Computed values

an I$\bar{4}$2d silica(100)/P$\bar{4}$m2 AlInP$_2$(100) [zincblende (110)] stack was studied in r2SCAN+rVV10, where its work of separation equals 1.39 J/m² and its interface dipole equals -0.09 eV.
Within DFT-r2SCAN, the 193Ir Mössbauer spectrum of Mg6Ir2Cu [P-3m1] is found to have a quadrupole splitting (Ir) of -0.53 mm/s, a field gradient Vzz (Ir) of -3.47 ×10²¹ V/m² and a field gradient's asymmetry (Ir) of 0.00.
The Mössbauer hyperfine parameters of 197Au in Au$_2$Pd$_5$Mg [Pbam] was studied in DFT-r2SCAN, where its quadrupole splitting (Au) equals -0.59 mm/s, its field gradient Vzz (Au) equals -5.50 ×10²¹ V/m² and its field gradient's asymmetry (Au) equals 0.20.
Within DFT-r2SCAN, AlAuNb$_2$ [I4/mmm] is found to have a field gradient Vzz (Au) of -23.2 ×10²¹ V/m² and a field gradient's asymmetry (Au) of 0.00.
Within DFT-r2SCAN, IrNiSe$_6$ [P$\bar{1}$] is found to have a field gradient Vzz (Ir) of 6.14 ×10²¹ V/m² and a field gradient's asymmetry (Ir) of 0.82.
BaOsO4Br [C2/m] was studied in r2SCAN+rVV10, where its field gradient Vzz (Os) equals 21.3 ×10²¹ V/m² and its field gradient's asymmetry (Os) equals 0.15.
Rh2WO6 [P42/mnm] was studied in HSE06 with spin–orbit coupling, where its undoped conductivity over relaxation time (a, 600 K) equals 8.4e-05 ×10¹⁸ per Ω m s and its undoped conductivity over relaxation time (c, 600 K) equals 8.6e-05 ×10¹⁸ per Ω m s.
Within r2SCAN with HSE06 band edges, interstitial N (N$_\text{i}$) in ZrBaN$_2$ [P4/nmm] (remark: further charges may be stable) is found to have a transition level above valence band (+3/+2) of 0.05 eV, a transition level below conduction band (+3/+2) of 2.02 eV and a transition level above valence band (+2/+1) of 0.20 eV.
Within DFT-HSE06, a random alloy of Ba2.25Sr0.75GeO [Pnma] is found to have a theoretical band gap of 0.58 eV.
Pt$_7$Ni$_4$Cr [P$\bar{1}$] was studied in DFT-r2SCAN, where its field gradient Vzz (Cr) equals -0.67 ×10²¹ V/m².
CuAsO3 [R-3] was studied in HSE06 with spin–orbit coupling (remark: The holes are so heavy that they may hop rather than move in bands, which the calculation assumes), where its undoped conductivity over relaxation time (a, 900 K) equals 0.26 ×10¹⁸ per Ω m s and its undoped conductivity over relaxation time (c, 600 K) equals 0.0088 ×10¹⁸ per Ω m s.
Within r2SCAN+rVV10 and r2SCAN, Sr$_3$AsN [Imma] is found to have an electron polaron mass of 0.50 m_e and a hole polaron mass of 1.0 m_e.